| crystal | symmetry | method | abs(C$_Q$) for Mn [MHz] | frequency of the uppermost Mn NQR line [MHz] | EFG V$_{zz}$ (Ge) [×10²¹ V/m²] | EFG asymmetry parameter η at the Ge site | abs(C$_Q$) for Ge [MHz] | frequency of the uppermost Ge NQR line [MHz] |
|---|---|---|---|---|---|---|---|---|
| CaMnGe2O6 | C2/c | r²SCAN+U | 4.93 | 1.48 | -11.5 | 0.57 | 54.7 | 8.88 |